Calculated properties

HSE06 predicts that tungsten-site zinc (Zn_W) in WO₃ (#14) (remark: this charge state isn't settled) has a minimum Zn–O interatomic distance in charge state -1 of 1.91 Å, an off-center displacement of Zn (charge state -1) of 0.53 Å, a minimum Zn–O interatomic distance in charge state -4 of 1.98 Å and an off-center displacement of Zn (charge state -4) of 0.07 Å.